{"formula": "monoclinic lead bromide PbBr3", "sg": "C2/m, #12", "xc": "r2SCAN+rVV10", "shortest center-to-vertex distance in the Pb coordination polyhedron [Å]": 2.980, "longest Pb–neighbour distance in the first coordination sphere [Å]": 3.211}
{"formula": "monoclinic PbK2STe", "sg": "P21/m, #11", "xc": "DFT (r2SCAN)", "shortest center-to-vertex distance in the Pb coordination polyhedron [Å]": 2.564, "longest Pb–neighbour distance in the first coordination sphere [Å]": 2.564}